At the GGA-PBEsol level, CaMg2Bi2 (space group P-3m1) shows an E_form of -0.6 eV/atom.